With TPSS, we obtain for orthorhombic ordered PbS0.5Se0.25Te0.25 in Cmmm, orthorhombic (remark: doubtful: so small a gap may close between the k-points) a calculated band gap of 0.03 eV.

With DFT-LDA, we obtain for TaMoS4 in Pm (+2.4% biaxial strain in the (001) plane) a calculated band gap of 0.00 eV.

As measured, ZnO (wurtzite, P63mc) has a band gap of 3.37 eV (bulk). With HSE06@PBE, we obtain for tetragonal ZnO in P42/mnm, tetragonal a calculated band gap of 2.49 eV.

In experiments on unstrained AlN (P63mc), the band gap is 6.1 eV. With B3LYP, we obtain for layered hexagonal AlN in P63/mmc (-2.4% uniaxial strain along [0001]) a calculated band gap of 5.37 eV.